## tetragonal Zr₃HfO₈ (I4̄2m, no. 121), neutral v_Zr (site 2 of 2), 24-atom host supercell, chemical potentials taken from the elemental phases
PBEsol results
defect formation energy: 16.96 eV

## hexagonal AgBaAs (112̄0) (P6₃/mmc, no. 194), film thickness 6.8 Å
r²SCAN results
theoretical smallest direct gap: 0.185 eV

## trigonal Al₃Pt₂ (P3̄m1, no. 164), neutral v_Al (6-fold site), periodic cell with 30 atoms
PBEsol results
mean outward shift of the defect site's first shell of neighbours: -0.040 Å
largest shift of a host atom: 0.046 Å

## Ba2Bi2O2Se3 (C2/m), P substituting for Se (6-fold site), 1 in 9
PBE results
remark: doubtful: it includes the strain energy of another functional's geometry
substitution energy: 2.40 eV